Calculated properties

[Ag(C2H8N2)(H2O)2]+ (solvent: water), roughly tetrahedral, singlet, ligand bound by 2 amine N; ligand, in any protonation state: ethylenediamine by B3LYP-D4/C-PCM with no outer waters -> shortest bond length from Ag to the ligand's amine N 2.354 Å, longest bond length from Ag to the ligand's amine N 2.368 Å, shortest bond distance between silver and an aqua ligand 2.364 Å, greatest silver–oxygen bond length to an aqua ligand 2.597 Å